| compound | case | theory | remark | reactant adsorption energy (negative if bound) [eV] | reaction energy ΔEr (product relative to isolated reactants) [eV] | reaction energy at the most favourable site found (product relative to separated reactants) [eV] |
|---|---|---|---|---|---|---|
| α-cristobalite SiO2(101) with 4.9 NH2 per nm² | etch step (*O)3Si(NH2) + HF(g) → (*O)2SiF(NH2) + *OH (HF breaking the Si-O back bond, with a neighbouring group of the surface as the proton's relay), 1.63 nm² cell | rev-vdW-DF2//r2SCAN+rVV10 | not checked against measurements; the surface is metastable, as it has a lower form | -0.67 | -0.16 | -0.47 |